Crystal  System  Functional  Remark  Result
Cu (111), bare  reaction Ru(PhEt)(Et-chd) → Ru(PhEt)* + Et-chd* (Ru(PhEt)(Et-chd) = (1-ethyl-1,4-cyclohexadiene)(ethylbenzene)ruthenium) at a full inhibitor layer of acetylacetone (enol) (bound by Hacac → C5H7O2* + ½ H2; 2.7 per nm²), less one molecule per cell,, 1.48 nm² cell, gas at 10 Pa  transition-state theory on optB88-vdW//r²SCAN+rVV10  not checked against measurements; a by-product's leaving isn't counted; a spectator ligand has slipped on or left its metal; from a constrained structure, not a true saddle; the inhibitors move aside, over an unknown barrier; the product can fall back, so it assumes a further step that takes 1 s; the top may be a constrained point on the way into the layer; with estimated vibrations  log10 of the net rate per site in s⁻¹ at 150 °C, ignoring competing reactions -12.1; log10 of the net rate per site in s⁻¹ at 250 °C, ignoring competing reactions -11.9; log10 of the net rate per site in s⁻¹ at 350 °C, ignoring competing reactions -11.9
clean TiN(100) surface  reaction C4H7O2* → C3H7* + CO2 at a full inhibitor layer of butanoic acid (bound by nPrCOOH → C4H7O2* + ½ H2; 5.6 per nm²), 1.78 nm² cell  transition-state theory on r²SCAN+rVV10  this method missed its lab check on layers' densities and losses; a higher saddle may lie on the way; faster ways of decomposing weren't searched; the loss may only thin the layer; with estimated vibrations  log10 of the net rate per site in s⁻¹ at 150 °C, ignoring competing reactions -24.0; log10 of the net rate per site in s⁻¹ at 250 °C, ignoring competing reactions -16.9; log10 of the net rate per site in s⁻¹ at 350 °C, ignoring competing reactions -12.0; log10 of the net rate per site in s⁻¹ at 450 °C, ignoring competing reactions -8.5
amorphous SiO$_{2}$ with 4.1 OH/nm²  reaction Ru(tmm)(CO)3 → Ru(tmm)(CO)2* + CO (Ru(tmm)(CO)3 = tricarbonyl(trimethylenemethane)ruthenium) at a full inhibitor layer of octylphosphonic acid (bound by OctPO3H2 + OH* → PC8H18O3* + H2O; 4.1 per nm²), 1.45 nm² cell, gas at 10 Pa  transition-state theory on r²SCAN+rVV10  not checked against measurements; from a constrained structure, not a true saddle; one patch of a glass that a learned potential made; the final products' energy is unknown; the slab has a lower form; with estimated vibrations  log10 of the net rate per site in s⁻¹ at 150 °C, ignoring competing reactions -71.0; log10 of the net rate per site in s⁻¹ at 250 °C, ignoring competing reactions -57.7; log10 of the net rate per site in s⁻¹ at 350 °C, ignoring competing reactions -48.7
Si(100)-(2×1), with one NH2 and one H on each dimer, and every NH2 on the same side of the row  reaction N-H* + Hf(NEtMe)4 → N-Hf(NEtMe)3* + HNEtMe (Hf(NEtMe)4 = tetrakis(ethylmethylamido)hafnium), 1.18 nm² cell, gas at 10 Pa  transition-state theory on ωB97M-V//r²SCAN+rVV10  r2SCAN+rVV10 missed its lab check on sticking probabilities; crowded by its periodic images  log10 of the net rate per site in s⁻¹ at 150 °C, ignoring competing reactions 3.4; log10 of the net rate per site in s⁻¹ at 250 °C, ignoring competing reactions 1.9; log10 of the net rate per site in s⁻¹ at 350 °C, ignoring competing reactions 0.8; log10 of the net rate per site in s⁻¹ at 450 °C, ignoring competing reactions 0.0
amorphous HfO$_{2}$ with 6.7 OH/nm²  reaction O-[C3H9Si]* + Y(MeCp)3 → O-Y(MeCp)2* + [C3H9Si]MeCp (Y(MeCp)3 = tris(methylcyclopentadienyl)yttrium) at a full inhibitor layer of (dimethylamino)trimethylsilane (bound by SiMe3(NMe2) + H* → SiC3H9* + C2H7N; 2.5 per nm²), 1.19 nm² cell, gas at 10 Pa  transition-state theory on ωB97M-V//r²SCAN+rVV10  not checked against measurements; from a constrained structure, not a true saddle; one patch of a glass that a learned potential made; the final products' energy is unknown; with estimated vibrations  log10 of the net rate per site in s⁻¹ at 150 °C, ignoring competing reactions -36.3; log10 of the net rate per site in s⁻¹ at 250 °C, ignoring competing reactions -30.0; log10 of the net rate per site in s⁻¹ at 350 °C, ignoring competing reactions -25.7
W (110), bare  reaction [C6H5N]H* + SiH(NMe2)3 → [C6H5N]SiH(NMe2)2* + HNMe2 (SiH(NMe2)3 = tris(dimethylamino)silane) at a full inhibitor layer of aniline (bound by aniline → C6H6N* + ½ H2; 2.7 per nm²), 1.48 nm² cell, gas at 10 Pa  transition-state theory on rev-vdW-DF2//r²SCAN+rVV10  not checked against measurements; with estimated vibrations  log10 of the net rate per site in s⁻¹ at 150 °C, ignoring competing reactions -19.9; log10 of the net rate per site in s⁻¹ at 250 °C, ignoring competing reactions -16.9; log10 of the net rate per site in s⁻¹ at 350 °C, ignoring competing reactions -14.8
OH-covered wurtzite CoO(0001) (5.7 bridging OH/nm²) as a model for the native oxide on Co  reaction C4H9S* + H2 → BuSH + H* at a full inhibitor layer of butanethiol (bound by BuSH + OH* → C4H9S* + H2O; 5.7 per nm²), 1.40 nm² cell, gas at 10 Pa  transition-state theory on optB88-vdW//r²SCAN+rVV10  r2SCAN+rVV10 missed its lab check on layers' densities and losses; a higher saddle may lie on the way; an unconfirmed saddle; the reference surface relaxed to a lower form; the surface rearranged as it relaxed; this method nearly closes the oxide's gap  log10 of the net rate per site in s⁻¹ at 150 °C, ignoring competing reactions -12.9; log10 of the net rate per site in s⁻¹ at 250 °C, ignoring competing reactions -8.9; log10 of the net rate per site in s⁻¹ at 350 °C, ignoring competing reactions -6.7; log10 of the net rate per site in s⁻¹ at 450 °C, ignoring competing reactions -5.3
amorphous MoO3 with 4.1 OH per nm² (a model of molybdenum's native oxide)  reaction [C4H12NSi]* + Ru(tmm)(CO)3 → [C4H12NSi]Ru(tmm)(CO)2* + CO (Ru(tmm)(CO)3 = tricarbonyl(trimethylenemethane)ruthenium) at a full inhibitor layer of bis(dimethylamino)dimethylsilane (bound by SiMe2(NMe2)2 + H* → SiC4H12N* + C2H7N; 2.0 per nm²), less one molecule per cell,, 1.46 nm² cell, gas at 10 Pa  transition-state theory on optB88-vdW//r²SCAN+rVV10  not checked against measurements; from a constrained structure, not a true saddle; its electronic state is in doubt; one patch of a glass that a learned potential made; with estimated vibrations  log10 of the net rate per site in s⁻¹ at 150 °C, ignoring competing reactions -10.0; log10 of the net rate per site in s⁻¹ at 250 °C, ignoring competing reactions -8.3; log10 of the net rate per site in s⁻¹ at 350 °C, ignoring competing reactions -7.2